{"formula": "Ni impurity in Cu at T = 600 K", "xc": "DFT-r2SCAN", "grain boundary segregation free energy [eV]": -0.041, "E_seg at the most stable site [eV]": -0.027, "lattice volume expansion per solute atom [Å3]": -1.34}
{"formula": "Rh impurity in Cu at T = 600 K", "xc": "DFT-r2SCAN", "grain boundary segregation free energy [eV]": -0.129, "E_seg at the most stable site [eV]": -0.247, "lattice volume expansion per solute atom [Å3]": 2.98}
{"formula": "La impurity in Cu at T = 500 K", "xc": "DFT-r2SCAN", "grain boundary segregation free energy [eV]": -1.93, "E_seg at the most stable site [eV]": -2.42, "lattice volume expansion per solute atom [Å3]": 22.4}
{"formula": "Cl impurity in Cu at T = 550 K", "xc": "DFT-r2SCAN", "grain boundary segregation free energy [eV]": -1.09, "E_seg at the most stable site [eV]": -1.34, "lattice volume expansion per solute atom [Å3]": 8.57}